First-principles data

Rb5CuBi2 in R-3m / HSE / volume: 42.5 A^3/atom
Ta4CN3 in P-6m2, (11-20) surface, 7.4 Å film / r2SCAN+SOC / specific surface energy: 3.21 J/m2
Ge4Bi3InTe10 in Pm, neutral vacant Bi site (site 3 of 3), supercell size: 36 atoms, reference: pure elements / MACE-MPA-0 (machine-learned potential) (remark: doubtful: it includes the strain energy of another functional's geometry) / E_form: 0.61 eV
IrRhPd(10-11) slab in P-3m1, 9.2 Å thin film / HSE (remark: doubtful: it includes the strain energy of another functional's geometry) / specific surface energy: 2.15 J/m2
BaSrAg2Au2Sn2Se8 in P2 / HSE / heat of formation: -0.81 eV per atom
Ta5NbW6 in Immm / r²SCAN / lattice constant a: 4.566 Å / lattice constant b: 6.456 Å / lattice parameter c: 13.66 Å / mass per unit volume: 17.32 g/cm³ / mean distance to the closest neighbouring atom: 2.788 Å / shortest interatomic distance d_min: 2.786 Å
CaPt2 in P6_3/mmc, neutral vacant Pt site (site 1 of 2), 36-atom host supercell / r²SCAN / mean outward displacement of first-shell atoms from the defect site: 0.004 Å / greatest distance moved by any host atom: 0.020 Å
YScAl2 in P4/mmm / rSCAN (remark: doubtful: it includes the strain energy of another functional's geometry) / YAl–ScAl mixing energy (Pm-3m endmembers as reference): 38.26 meV per atom
Ru2CoNi(11-20) slab in R-3m, 7.8 Å thin film / r²SCAN / magnetization M: 0.97 μ_B/atom
rock-salt TiN in Fm-3m, Ti-site Pt, substitution level 1/27 / GGA-PBEsol / DOS near EF (about ±0.4 eV): 0.449 states/eV per atom
Nb4Co6GaGe in P-6m2 / r²SCAN / mass per unit volume: 9.271 g/cm³ / mean distance to the closest neighbouring atom: 2.482 Å / lattice constant a: 4.860 Å / lattice parameter c: 15.20 Å / mean Ga–neighbor distance (6 nearest neighbors): 2.394 Å
SrAl2S4 in Cccm / r²SCAN / lattice constant a: 5.937 Å / lattice constant b: 10.55 Å / lattice parameter c: 10.59 Å